Simulation summary

According to GGA-PBEsol, the (110) surface of rock-salt TiN [Fm-3m] (4.5 Å film) has an E_surf of 3.13 J m⁻². At the GGA-PBEsol level, rock-salt CsI(110) surface (8.1 Å slab) shows an average nearest-neighbor distance ⟨dNN⟩ of 3.765 Å, a film thickness t from the outermost nuclear positions of 5.294 Å and a shortest interatomic contact of 3.746 Å.